## reaction MoCp(NO)* → Mo(NO)* + (Cp)* on Mo(321)
optB88-vdW//rev-vdW-DF2 results
remark: the same calculation in rev-vdW-DF2 missed its lab check; DFT didn't follow the whole path
activation barrier from the adsorbed reactant: 0.70 eV